r2SCAN+rVV10 gives tetragonal (P42/nmc) Hf0.5Zr0.5O2 with Ba on 6.25% of the cation sites and compensating vacancies on 3.12% of the O sites (clamped to the polar phase's (111) plane at +2% biaxial strain, in its own lowest orientation, one quasi-random Hf15Zr15Ba2O62 cell) (remark: this method missed its lab check; the tetragonal cell is distorted, and is tetragonal only on average) a mean static dielectric constant at fixed strain of 33.5, a static relative permittivity perpendicular to the film plane, strain held fixed, 4-fold axis inclined about 55° to the normal of 26.7, a minimum principal value of the static relative permittivity tensor at fixed strain of 24.0, a middle principal static relative permittivity at fixed strain of 29.0 and a maximum principal value of the clamped static dielectric tensor (constant strain) of 47.4.
r2SCAN+rVV10 gives Sc-doped polar orthorhombic Hf₀.₅Zr₀.₅O₂ (Pca2₁) with Sc on 6.25% of cation sites and charge-compensating vacancies on 1.56% of O sites (stress-free, one quasi-random Hf15Zr15Sc2O63 cell) a mean static dielectric constant at fixed strain of 22.7, a κ along the long axis a (static, fixed strain) of 19.8, a clamped static relative permittivity along b of 23.9 and a κ along the polar axis c (static, fixed strain) of 24.3.
LDA predicts that anatase TiO₂ co-doped with 1 Al substituting for Ti and 1 interstitial Li per 8 formula units (lowest arrangement found, stress-free, space group P222, the ideal anatase cell's axes a ≤ b, single domain at 0 K and fixed strain) (remark: the same calculation in r2SCAN+rVV10 missed its lab check) has a ⟨εs⟩ of 44.4, an a-axis static dielectric constant of 50.8, a static dielectric constant along b of 50.8 and a total (ionic + electronic) dielectric constant in the c direction of 31.6.
LDA predicts that the polar orthorhombic Pca2_1 phase of HfO₂ with 12.5% of its cations replaced by Al clustered on neighbouring sites and 3.12% of its O sites vacant for charge compensation (stress-free, Hf28Al4O62 cell) has a mean static dielectric constant at fixed strain of 20.3, a κ along the long axis a (static, fixed strain) of 17.6, a clamped static relative permittivity along b of 21.8 and a κ along the polar axis c (static, fixed strain) of 21.5.
HSE predicts that the tetragonal P42/nmc phase of HfO₂ with La (12.5% of cation sites) and Ti (6.25% of cation sites), charge-balanced by vacancies on 3.12% of the O sublattice (stress-free, one quasi-random Hf26La4Ti2O62 cell) (remark: the same calculation in r2SCAN+rVV10 missed its lab check; the tetragonal cell is distorted, and is tetragonal only on average) has a mean static dielectric constant at fixed strain of 25.0, a minimum principal value of the static relative permittivity tensor at fixed strain of 22.6, a middle principal static relative permittivity at fixed strain of 25.9 and a maximum principal value of the clamped static dielectric tensor (constant strain) of 26.4.
LDA gives tetragonal (P42/nmc) Hf0.5Zr0.5O2 with Sr on 6.25% of the cation sites and compensating vacancies on 3.12% of the O sites (clamped to the polar phase's (111) plane at -2% biaxial strain, in its own lowest orientation, one quasi-random Hf15Zr15Sr2O62 cell) (remark: the same calculation in r2SCAN+rVV10 missed its lab check; the tetragonal cell is distorted, and is tetragonal only on average) a mean static dielectric constant at fixed strain of 27.3, a static relative permittivity perpendicular to the film plane, strain held fixed, 4-fold axis inclined about 55° to the normal of 29.6, a minimum principal value of the static relative permittivity tensor at fixed strain of 25.7, a middle principal static relative permittivity at fixed strain of 26.7 and a maximum principal value of the clamped static dielectric tensor (constant strain) of 29.6.
r²SCAN gives P21/c Hf₀.₅Zr₀.₅O₂ co-doped with 12.5% Gd and 6.25% Ti on the cation sublattice, charge-compensated by vacancies on 3.12% of O sites (stress-free, one quasi-random Hf13Zr13Gd4Ti2O62 cell) a mean static dielectric constant at fixed strain of 21.6, a minimum principal value of the static relative permittivity tensor at fixed strain of 16.2, a middle principal static relative permittivity at fixed strain of 20.9 and a maximum principal value of the clamped static dielectric tensor (constant strain) of 27.7.
r2SCAN+rVV10 predicts that Si-doped polar orthorhombic Hf₀.₅Zr₀.₅O₂ (Pca2₁) with Si on 6.25% of cation sites ((111) film at -2% biaxial strain, one quasi-random Hf15Zr15Si2O64 cell) (remark: not checked against measurements; linear only in small fields) has a mean static dielectric constant at fixed strain of 26.9, a static dielectric constant perpendicular to the film plane at constant strain of 29.1, a κ along the long axis a (static, fixed strain) of 18.9, a clamped static relative permittivity along b of 27.2 and a κ along the polar axis c (static, fixed strain) of 34.4.
HSE predicts that monoclinic (P21/c) Hf0.25Zr0.75O2 with Ba on 6.25% of the cation sites and compensating vacancies on 3.12% of the O sites (stress-free, one quasi-random Zr23Hf7Ba2O62 cell) has a mean static dielectric constant at fixed strain of 19.6, a minimum principal value of the static relative permittivity tensor at fixed strain of 16.7, a middle principal static relative permittivity at fixed strain of 21.0 and a maximum principal value of the clamped static dielectric tensor (constant strain) of 21.1.
LDA gives rutile TiO2 with 1 Y for Ti and 1 Cl for O in 8 formula units (lowest arrangement found, stress-free, space group Cm, the ideal rutile cell's axes a ≤ b, single domain at 0 K and fixed strain) (remark: the same calculation in r2SCAN+rVV10 missed its lab check; the cell is polar, so this may be a frozen ferroelectric's response; undoped rutile TiO2 comes out much too soft) a ⟨εs⟩ of 58.6, an a-axis static dielectric constant of 70.0, a static dielectric constant along b of 63.4 and a total (ionic + electronic) dielectric constant in the c direction of 42.4.
HSE predicts that O-deficient, Cd-doped monoclinic HfO₂ (P21/c), 3.12% of cation sites holding Cd and 1.56% of O sites empty for charge neutrality (stress-free, one quasi-random Hf31CdO63 cell) has a mean static dielectric constant at fixed strain of 16.8, a minimum principal value of the static relative permittivity tensor at fixed strain of 14.4, a middle principal static relative permittivity at fixed strain of 17.5 and a maximum principal value of the clamped static dielectric tensor (constant strain) of 18.7.
r²SCAN predicts that monoclinic P21/c HfO₂ co-doped with La (6.25%) and Ta (6.25%) on the cation sublattice (clamped to the polar phase's (001) plane at 0% biaxial strain, in its own lowest orientation, one quasi-random Hf28La2Ta2O64 cell) (remark: not checked against measurements) has a mean static dielectric constant at fixed strain of 19.4, an ε⊥ at constant strain (long axis ∥ film normal, twofold axis in the film plane) of 16.1, a mean high-frequency relative permittivity of 4.63, a minimum principal value of the static relative permittivity tensor at fixed strain of 15.7, a middle principal static relative permittivity at fixed strain of 20.9 and a maximum principal value of the clamped static dielectric tensor (constant strain) of 21.5.
LDA gives monoclinic (P21/c) HfO2 with La on 6.25% of the cation sites and compensating vacancies on 1.56% of the O sites (clamped to the polar phase's (001) plane at +1% biaxial strain, in its own lowest orientation, one quasi-random Hf30La2O63 cell) (remark: not checked against measurements) a mean static dielectric constant at fixed strain of 18.6, an ε⊥ at constant strain (long axis ∥ film normal, twofold axis in the film plane) of 15.6, a mean high-frequency relative permittivity of 5.00, a minimum principal value of the static relative permittivity tensor at fixed strain of 15.3, a middle principal static relative permittivity at fixed strain of 20.0 and a maximum principal value of the clamped static dielectric tensor (constant strain) of 20.6.
GGA-PBEsol gives ZrO₂ with niobium on 12.5% of its cation sites and charge-compensating vacancies on 3.12% of its cation sites, in the polar orthorhombic Pca2_1 phase (stress-free, one quasi-random Zr27Nb4O64 cell) a mean static dielectric constant at fixed strain of 28.9, a κ along the long axis a (static, fixed strain) of 24.5, a clamped static relative permittivity along b of 29.8 and a κ along the polar axis c (static, fixed strain) of 32.5.
r2SCAN+rVV10 with PBEsol's Born charges and ε∞ predicts that rutile TiO2 with 2 Sc for Ti and 1 O vacancy in 8 formula units (lowest arrangement found, (101) film clamped to the lattice of SnO2, space group P1, the ideal rutile cell's axes, single domain at 0 K and fixed strain) (remark: this method missed its lab check; undoped rutile TiO2 comes out much too soft) has a ⟨εs⟩ of 51.1, an out-of-plane static κ of 39.3, an a-axis static dielectric constant of 55.7, a static dielectric constant along b of 55.9 and a total (ionic + electronic) dielectric constant in the c direction of 41.7.
r2SCAN+rVV10 with PBEsol's Born charges and ε∞ predicts that hafnium-alloyed rutile TiO₂ containing 1 Hf in place of Ti per 8 formula units (stress-free, space group C2/m, the ideal rutile cell's axes a ≤ b, single domain at 0 K and fixed strain) (remark: this method missed its lab check; undoped rutile TiO2 comes out much too soft) has a ⟨εs⟩ of 199, an a-axis static dielectric constant of 176, a static dielectric constant along b of 176 and a total (ionic + electronic) dielectric constant in the c direction of 245.
LDA gives Ca-doped polar orthorhombic Hf₀.₅Zr₀.₅O₂ (Pca2₁) with Ca on 3.12% of cation sites and charge-compensating vacancies on 1.56% of O sites ((001) film at -3% biaxial strain, one quasi-random Zr16Hf15CaO63 cell) (remark: not checked against measurements) a mean static dielectric constant at fixed strain of 22.1, a static dielectric constant perpendicular to the film plane at constant strain of 25.4, a mean high-frequency relative permittivity of 5.29, a κ along the long axis a (static, fixed strain) of 18.6, a clamped static relative permittivity along b of 22.2 and a κ along the polar axis c (static, fixed strain) of 25.4.
r2SCAN+rVV10 gives P21/c Hf₀.₅Zr₀.₅O₂ co-doped with 6.25% Y and 6.25% Ga on the cation sublattice, charge-compensated by vacancies on 3.12% of O sites (stress-free, one quasi-random Hf14Zr14Y2Ga2O62 cell) a mean static dielectric constant at fixed strain of 19.0, a minimum principal value of the static relative permittivity tensor at fixed strain of 15.9, a middle principal static relative permittivity at fixed strain of 20.4 and a maximum principal value of the clamped static dielectric tensor (constant strain) of 20.8.
GGA-PBEsol predicts that monoclinic P21/c HfO₂ co-doped with In (12.5%) and Nb (12.5%) on the cation sublattice (stress-free, one quasi-random Hf24In4Nb4O64 cell) has a mean static dielectric constant at fixed strain of 20.1, a minimum principal value of the static relative permittivity tensor at fixed strain of 16.2, a middle principal static relative permittivity at fixed strain of 21.2 and a maximum principal value of the clamped static dielectric tensor (constant strain) of 22.9.
r²SCAN predicts that O-deficient, Sr-doped monoclinic Hf₀.₅Zr₀.₅O₂ (P21/c), 3.12% of cation sites holding Sr and 1.56% of O sites empty for charge neutrality (clamped to the polar phase's (001) plane at +1% biaxial strain, in its own lowest orientation, one quasi-random Zr16Hf15SrO63 cell) (remark: not checked against measurements) has a mean static dielectric constant at fixed strain of 19.9, an ε⊥ at constant strain (long axis ∥ film normal, twofold axis in the film plane) of 16.7, a mean high-frequency relative permittivity of 4.68, a minimum principal value of the static relative permittivity tensor at fixed strain of 16.4, a middle principal static relative permittivity at fixed strain of 21.4 and a maximum principal value of the clamped static dielectric tensor (constant strain) of 21.9.
LDA gives monoclinic (P21/c) HfO2 with Ce on 3.12% of the cation sites (stress-free, one quasi-random Hf31CeO64 cell) a mean static dielectric constant at fixed strain of 17.9, a minimum principal value of the static relative permittivity tensor at fixed strain of 14.7, a middle principal static relative permittivity at fixed strain of 18.5 and a maximum principal value of the clamped static dielectric tensor (constant strain) of 20.5.
r²SCAN predicts that P42/nmc tetragonal ZrO₂ containing 9.38% cerium on the metal sites (stress-free, one quasi-random Zr29Ce3O64 cell) (remark: the same calculation in r2SCAN+rVV10 missed its lab check) has a mean static dielectric constant at fixed strain of 52.6, a minimum principal value of the static relative permittivity tensor at fixed strain of 20.2, a middle principal static relative permittivity at fixed strain of 66.5 and a maximum principal value of the clamped static dielectric tensor (constant strain) of 71.0.
LDA gives monoclinic P21/c HfO₂ co-doped with Y (6.25%) and Nb (6.25%) on the cation sublattice (clamped to the polar phase's (001) plane at -2% biaxial strain, in its own lowest orientation, one quasi-random Hf28Y2Nb2O64 cell) (remark: not checked against measurements) a mean static dielectric constant at fixed strain of 17.4, an ε⊥ at constant strain (long axis ∥ film normal, twofold axis in the film plane) of 14.7, a mean high-frequency relative permittivity of 5.12, a minimum principal value of the static relative permittivity tensor at fixed strain of 14.4, a middle principal static relative permittivity at fixed strain of 18.3 and a maximum principal value of the clamped static dielectric tensor (constant strain) of 19.4.
GGA-PBEsol gives the rutile phase of TiO₂ ((101) film strained 25% of the way to the lattice of SnO2, space group P1, the ideal rutile cell's axes, single domain at 0 K and fixed strain) (remark: the same calculation in r2SCAN+rVV10 missed its lab check; its symmetry isn't settled; undoped rutile TiO2 comes out much too soft) a ⟨εs⟩ of 349, an out-of-plane static κ of 413, an a-axis static dielectric constant of 207, a static dielectric constant along b of 193 and a total (ionic + electronic) dielectric constant in the c direction of 650.
GGA-PBEsol predicts that monoclinic (P21/c) HfO2 with Sm on 12.5% of the cation sites and compensating vacancies on 3.12% of the O sites (stress-free, one quasi-random Hf28Sm4O62 cell) has a mean static dielectric constant at fixed strain of 18.4, a minimum principal value of the static relative permittivity tensor at fixed strain of 15.8, a middle principal static relative permittivity at fixed strain of 18.9 and a maximum principal value of the clamped static dielectric tensor (constant strain) of 20.6.
GGA-PBEsol predicts that baddeleyite-type ZrO₂ (P21/c) containing compensating V_O on 1.56% of the O sublattice and 6.25% La (cation basis) that fills in turn neighboring cation planes whose normal is the polar phase's b axis (stress-free, Zr30La2O63 cell) has a mean static dielectric constant at fixed strain of 21.5, a minimum principal value of the static relative permittivity tensor at fixed strain of 17.9, a middle principal static relative permittivity at fixed strain of 22.7 and a maximum principal value of the clamped static dielectric tensor (constant strain) of 24.1.
LDA gives ZrO₂ (polar orthorhombic, Pca2_1) co-doped with Al on 6.25% and Ce on 3.12% of cation sites, with charge-compensating vacancies on 1.56% of the O sublattice (stress-free, one quasi-random Zr29Al2CeO63 cell) a mean static dielectric constant at fixed strain of 27.1, a κ along the long axis a (static, fixed strain) of 21.6, a clamped static relative permittivity along b of 27.7 and a κ along the polar axis c (static, fixed strain) of 31.9.
GGA-PBEsol predicts that perovskite-type PbTiO₃ ((001) film at -3% biaxial strain, space group P4mm, pseudocubic axes a ≤ b, single domain at 0 K and fixed strain) (remark: the same calculation in r2SCAN+rVV10 missed its lab check; functionals give different forms of the perovskite cell; the cell is polar, so this may be a frozen ferroelectric's response) has a ⟨εs⟩ of 69.5, an out-of-plane static κ of 23.7, an a-axis static dielectric constant of 92.5, a static dielectric constant along b of 92.5 and a total (ionic + electronic) dielectric constant in the c direction of 23.7.
r2SCAN+rVV10 gives monoclinic (P21/c) Hf0.5Zr0.5O2 with Sn on 18.8% of the cation sites (stress-free, one quasi-random Hf13Zr13Sn6O64 cell) a mean static dielectric constant at fixed strain of 18.8, a minimum principal value of the static relative permittivity tensor at fixed strain of 15.0, a middle principal static relative permittivity at fixed strain of 19.1 and a maximum principal value of the clamped static dielectric tensor (constant strain) of 22.4.
GGA-PBEsol predicts that perovskite BaTiO3 with 1 Si for Ti in 8 formula units (stress-free, space group Cm, pseudocubic axes a ≤ b ≤ c, single domain at 0 K and fixed strain) (remark: the same calculation in r2SCAN+rVV10 missed its lab check; functionals give different space groups; the cell is polar, so this may be a frozen ferroelectric's response) has a ⟨εs⟩ of 103, an a-axis static dielectric constant of 141, a static dielectric constant along b of 141 and a total (ionic + electronic) dielectric constant in the c direction of 26.8.
r2SCAN+rVV10 predicts that Hf₀.₅Zr₀.₅O₂ with the monoclinic P21/c crystal structure (clamped to the polar phase's (001) plane at -1% biaxial strain, in its own lowest orientation, one quasi-random Hf16Zr16O64 cell) (remark: not checked against measurements) has a mean static dielectric constant at fixed strain of 18.0, an ε⊥ at constant strain (long axis ∥ film normal, twofold axis in the film plane) of 15.2, a mean high-frequency relative permittivity of 4.77, a minimum principal value of the static relative permittivity tensor at fixed strain of 14.9, a middle principal static relative permittivity at fixed strain of 19.1 and a maximum principal value of the clamped static dielectric tensor (constant strain) of 20.1.
GGA-PBEsol gives Pca2₁ ZrO₂ with an uncompensated oxygen-vacancy concentration of 3.12% of the O sublattice ((111) film at +2% biaxial strain, Zr32O62 cell) (remark: not checked against measurements) a mean static dielectric constant at fixed strain of 28.9, a static dielectric constant perpendicular to the film plane at constant strain of 27.6, a mean high-frequency relative permittivity of 6.10, a κ along the long axis a (static, fixed strain) of 24.3, a clamped static relative permittivity along b of 31.2 and a κ along the polar axis c (static, fixed strain) of 31.0.